Computed values

- 180° (010) wall between ferroelectric domains of Pca21 orthorhombic ZrO2, with the tetragonal pattern reversed and the polar layers in register, which is locally Pbca, strained across the polar axis by 0% along a and +1.5% along b: r²SCAN (remark: not checked against measurements) wall energy 4.7 mJ/m², barrier for the whole wall to move one step (with oxygen staying in its cation tetrahedron) 470.9 mJ/m², change in polarization across the wall (with oxygen staying in its cation tetrahedron) 97.7 μC/cm²
- 90° ferroelectric domain wall lying in the (011) plane of Pca2_1 HfO2 in the head-to-tail configuration, a twin that exchanges b and c, by the operation (-a,c,b): LDA on r2SCAN+rVV10 geometries (remark: not checked against measurements) wall energy 617.1 mJ/m², barrier for the whole wall to move one step (with oxygen staying in its cation tetrahedron) 136.4 mJ/m²
- 180° (010) wall between ferroelectric domains of Pca21 orthorhombic Hf0.5Zr0.5O2, with the tetragonal pattern reversed and the polar layers shifted by half a cell, cations ordered in planes that alternate along c: GGA-PBEsol (remark: not checked against measurements) wall energy 349.5 mJ/m², barrier for the whole wall to move one step (with oxygen staying in its cation tetrahedron) 337.3 mJ/m², change in polarization across the wall (with oxygen staying in its cation tetrahedron) 108.8 μC/cm²